Simulation summary

Ta2BSe2 (R-3m), sheet, 3 layers | r2SCAN+D3(BJ) | calculated band-gap energy 0.0 eV
tetragonal V<sub>5</sub>Ga<sub>3</sub> (I-4m2), (1 0 0) facet, film 5.5 angstroms in thickness | r2SCAN+SOC | calculated band-gap energy 0.0 eV